First-principles data

At the r2SCAN+rVV10 level, C16H14N4O5 (P-1) shows a Bader volume averaged over C sites of 9.6 Å^3, a Bader volume averaged over H sites of 4.6 Å^3, a Bader volume averaged over O sites of 17.0 Å^3 and a Bader volume averaged over N sites of 13.3 Å^3. According to DFT (r2SCAN), lutetium cobalt phosphide (LuCo3P2) (Pmmn, no. 59) has a Bader volume averaged over Lu sites of 12.7 Å^3, a Bader volume averaged over Co sites of 11.0 Å^3 and a Bader volume averaged over P sites of 14.7 Å^3.